DFT results

At the r²SCAN level, PdCu₈ (I4/mmm) shows an elastic stiffness C11 of 262 GPa, an elastic stiffness C12 of 92.7 GPa, an elastic stiffness C13 of 147 GPa, an elastic stiffness C33 of 206 GPa, an elastic stiffness C44 of 93.4 GPa and an elastic stiffness C66 of 30.8 GPa.

According to r²SCAN, Sr₃Pd₂Ga₉ (Immm) has an elastic stiffness C44 of 47.5 GPa, an elastic stiffness C55 of 48.9 GPa and an elastic stiffness C66 of 44.8 GPa.

According to r²SCAN, YZr5In6 (Immm) has an elastic stiffness C11 of 135 GPa, an elastic stiffness C12 of 71.7 GPa, an elastic stiffness C13 of 68.8 GPa, an elastic stiffness C22 of 130 GPa, an elastic stiffness C23 of 67.7 GPa and an elastic stiffness C33 of 134 GPa.

At the r2SCAN+rVV10 level, C₆H₈N₂O₂ (P2₁/c) shows an elastic stiffness C46 of 10.4 GPa.

At the r²SCAN level, FePt₆Cu (Fm3̄m) shows an elastic stiffness C11 of 327 GPa, an elastic stiffness C12 of 206 GPa and an elastic stiffness C44 of 107 GPa.

According to r²SCAN, HfTa₆Mo₂ (C2/m) has an elastic stiffness C44 of 57.5 GPa, an elastic stiffness C55 of 77.6 GPa, an elastic stiffness C66 of 71.8 GPa, an elastic stiffness C15 of -1.6 GPa, an elastic stiffness C25 of 0.2 GPa and an elastic stiffness C35 of -5.3 GPa.

According to r²SCAN, Ag₈AlSn₂ (P1̄) has an elastic stiffness C45 of 8.4 GPa, an elastic stiffness C46 of 5.3 GPa and an elastic stiffness C56 of 3.8 GPa.

According to r2SCAN+rVV10, C14H12Cl6Si2 (P-1) has an elastic stiffness C44 of 4.5 GPa, an elastic stiffness C55 of 6.6 GPa, an elastic stiffness C66 of 5.3 GPa, an elastic stiffness C14 of -1.3 GPa, an elastic stiffness C15 of 1.7 GPa and an elastic stiffness C16 of -2.3 GPa.

At the r²SCAN level, CaYCuSe₃ (P2₁/m) shows an elastic stiffness C11 of 74.3 GPa, an elastic stiffness C12 of 28.9 GPa, an elastic stiffness C13 of 50.2 GPa, an elastic stiffness C22 of 123 GPa, an elastic stiffness C23 of 31.1 GPa and an elastic stiffness C33 of 67.6 GPa.

According to r2SCAN+U, CuNiPt₂O₆ (Cmmm) (remark: elastically unstable) has an elastic stiffness C44 of -21.2 GPa, an elastic stiffness C55 of 58.7 GPa and an elastic stiffness C66 of 119 GPa.

According to r²SCAN, CuZr₂Se₄ (Fd3̄m) has an elastic stiffness C11 of 111 GPa, an elastic stiffness C12 of 64.1 GPa and an elastic stiffness C44 of 28.4 GPa.

At the r²SCAN level, Y₆ZnAl₅ (Cmmm) shows an elastic stiffness C44 of 70.7 GPa, an elastic stiffness C55 of 71.2 GPa and an elastic stiffness C66 of 15.5 GPa.

According to r²SCAN, MgPdCuGa (F4̄3m) has an elastic stiffness C11 of 138 GPa, an elastic stiffness C12 of 110 GPa and an elastic stiffness C44 of 68.6 GPa.

According to r²SCAN, BaCuZnSi2 (I-4m2) has an elastic stiffness C11 of 127 GPa, an elastic stiffness C12 of 45.3 GPa, an elastic stiffness C13 of 51.3 GPa, an elastic stiffness C33 of 122 GPa, an elastic stiffness C44 of 70.0 GPa and an elastic stiffness C66 of 48.3 GPa.

According to r2SCAN+U, Zn₂V₃O₈ (C2/m) has an elastic stiffness C44 of 69.3 GPa, an elastic stiffness C55 of 57.8 GPa, an elastic stiffness C66 of 19.6 GPa, an elastic stiffness C15 of 23.9 GPa, an elastic stiffness C25 of -10.5 GPa and an elastic stiffness C35 of -35.4 GPa.

According to r²SCAN, YNi₃Zn₉ (C2/m) has an elastic stiffness C44 of 87.2 GPa, an elastic stiffness C55 of 42.9 GPa, an elastic stiffness C66 of 52.3 GPa, an elastic stiffness C15 of -2.2 GPa, an elastic stiffness C25 of -3.1 GPa and an elastic stiffness C35 of 2.1 GPa.